crystal & symmetry & method & net spin moment [μB/atom] \\
\hline
KPuO2(CO3) & P63/mmc & r2SCAN & 0.00 \\